DFT results

| formula | symmetry | system | method | remark | result |
|---|---|---|---|---|---|
| tetragonal CSi3 | P-4m2, #115 | neutral point defect V_{C}, supercell of 32 atoms | GFN1-xTB (tight binding) | - | density of states within about 0.4 eV of the Fermi level 0.269 states/eV per atom |
| trigonal GaAlNAs | P3m1, #156 | neutral point defect V_{As} (next to 3 Al and 1 Ga), supercell of 32 atoms | LDA | - | density of states within about 0.4 eV of the Fermi level 0.146 states/eV per atom |
| trigonal ordered NbWS2.5Se1.5 | P3m1, #156 | neutral point defect V_{Se} (site 1 of 3), supercell of 36 atoms | LDA | doubtful | density of states within about 0.4 eV of the Fermi level 0.338 states/eV per atom |
| hexagonal Sr2Sc2CAs2 | P-6m2, #187 | point defect N_{C}, 1-in-4 replacement | LDA | - | density of states within about 0.4 eV of the Fermi level 0.360 states/eV per atom |
| tetragonal Ru2Ir2CuAl3 | I-4m2, #119 | - | vdW-DF-C09 | - | density of states within about 0.4 eV of the Fermi level 0.726 states/eV per atom |
| tetragonal HfTaC2 | P4/mmm, #123 | - | r2SCAN+rVV10 | - | density of states within about 0.4 eV of the Fermi level 0.246 states/eV per atom |
| rhombohedral SiTiN2 | R-3m, #166 | point defect W_{Ti}, 1-in-7 replacement | r²SCAN | - | density of states within about 0.4 eV of the Fermi level 0.240 states/eV per atom |
| cubic FeNiAl2 | Fm-3m, #225 | - | GGA-PBE | - | density of states within about 0.4 eV of the Fermi level 0.542 states/eV per atom; spin polarisation near the Fermi level 11.95 %; largest spin moment on one atom 0.318 μB |
| IrAl2 | P4/mmm | Sn substituting for Al, 1 in 16 | vdW-DF-cx | - | density of states within about 0.4 eV of the Fermi level 0.337 states/eV per atom |
| tetragonal PtPd2NiSi4 | P4mm, #99 | point defect Sb_{Si} (next to 4 Ni, 1 Pd, 1 Pt and 4 Si), 25% Sb doping, -2.4% biaxial strain in the (001) plane | GGA-PBEsol | - | density of states within about 0.4 eV of the Fermi level 0.395 states/eV per atom |
| tetragonal Ba2NbTiO6 | P4/mmm, #123 | point defect Y_{Ba}, 1-in-6 replacement | GGA-PBE | - | density of states within about 0.4 eV of the Fermi level 0.258 states/eV per atom |
| D023 HfAl3 | I4/mmm | Nb substituting for Hf, 25% Nb | MS2 | - | density of states within about 0.4 eV of the Fermi level 0.313 states/eV per atom |
| rocksalt ZrN | Fm-3m, #225 | point defect C_{N}, 1-in-16 replacement | GGA-PBE | - | density of states within about 0.4 eV of the Fermi level 0.321 states/eV per atom |
| hexagonal VN | P6_3/mmc, #194 | point defect O_{N}, with 12.5% oxygen | r²SCAN | - | density of states within about 0.4 eV of the Fermi level 0.280 states/eV per atom |
| rhombohedral Cr2Se3 | R-3, #148 | point defect Sn_{Cr} (site 1 of 3), with 25% tin | r²SCAN | - | density of states within about 0.4 eV of the Fermi level 0.241 states/eV per atom; spin polarisation near the Fermi level 28.72 %; net spin moment of the cell 8.931 μB; largest spin moment on one atom 3.259 μB |
| rhombohedral AgSbTe2 | - | neutral point defect Ag_{i}, supercell of 28 atoms | LDA | - | density of states within about 0.4 eV of the Fermi level 0.270 states/eV per atom |